PBEsol+DMFT predicts that CrFe4 (I4/mmm) has a largest lasting moment of a d shell in the paramagnet of 1.916 μB and a largest instantaneous moment of a d shell of 2.429 μB. PBEsol+DMFT predicts that Y2VCu3 (R-3m) (at the lattice parameters of Y2VIr3) has a largest lasting moment of a d shell in the paramagnet of 2.747 μB and a largest instantaneous moment of a d shell of 3.128 μB. PBEsol+DMFT gives CrAl4 (Im-3m) a largest lasting moment of a d shell in the paramagnet of 0.091 μB, a largest instantaneous moment of a d shell of 1.893 μB and a mass enhancement of the quasiparticles of 1.183. PBEsol+DMFT gives Co4Al3Ge (P4/mmm) a largest lasting moment of a d shell in the paramagnet of 0.276 μB, a largest instantaneous moment of a d shell of 1.338 μB and a mass enhancement of the quasiparticles of 1.510. PBEsol+DMFT gives CoNiF2Br2 (Pm) a largest lasting moment of a d shell in the paramagnet of 2.913 μB and a largest instantaneous moment of a d shell of 2.929 μB. PBEsol+DMFT predicts that MoSi5Ge6 (P3m1) has a largest lasting moment of a d shell in the paramagnet of 1.016 μB, a largest instantaneous moment of a d shell of 2.100 μB and a mass enhancement of the quasiparticles of 1.753. PBEsol+DMFT predicts that AgCo4Sn (F-43m) has a largest lasting moment of a d shell in the paramagnet of 0.739 μB, a largest instantaneous moment of a d shell of 1.559 μB and a mass enhancement of the quasiparticles of 2.316. PBEsol+DMFT gives LiFeF4 (I-4) a largest lasting moment of a d shell in the paramagnet of 4.791 μB and a largest instantaneous moment of a d shell of 4.810 μB. PBEsol+DMFT predicts that TiNbN2 (I41/amd) has a largest lasting moment of a d shell in the paramagnet of 0.097 μB, a largest instantaneous moment of a d shell of 1.590 μB and a mass enhancement of the quasiparticles of 1.159. PBEsol+DMFT gives Ti3Si (Pm-3n) a largest lasting moment of a d shell in the paramagnet of 0.244 μB, a largest instantaneous moment of a d shell of 1.663 μB and a mass enhancement of the quasiparticles of 1.235. PBEsol+DMFT predicts that InVO2 (R-3m) ([0001]–[1-100] shear strain: +1.5%) has a largest lasting moment of a d shell in the paramagnet of 1.902 μB and a largest instantaneous moment of a d shell of 2.136 μB. PBEsol+DMFT predicts that W2Mo2Al3Pt (Cmm2) has a largest lasting moment of a d shell in the paramagnet of 0.109 μB, a largest instantaneous moment of a d shell of 1.718 μB and a mass enhancement of the quasiparticles of 1.049. PBEsol+DMFT predicts that Cs2PdF6 (P-3m1) (at 10 GPa) has a largest lasting moment of a d shell in the paramagnet of 0.106 μB and a largest instantaneous moment of a d shell of 1.024 μB. PBEsol+DMFT predicts that CuNiCrS4 (I222) has a largest lasting moment of a d shell in the paramagnet of 0.284 μB, a largest instantaneous moment of a d shell of 1.865 μB and a mass enhancement of the quasiparticles of 1.383. PBEsol+DMFT gives FePt2Cd (P4/mmm) a largest lasting moment of a d shell in the paramagnet of 2.833 μB and a largest instantaneous moment of a d shell of 2.985 μB. PBEsol+DMFT predicts that ordered VS1.5Te0.5 (P3m1) (at the lattice parameters of Ge2S3Te) has a largest lasting moment of a d shell in the paramagnet of 0.936 μB, a largest instantaneous moment of a d shell of 2.040 μB and a mass enhancement of the quasiparticles of 1.827.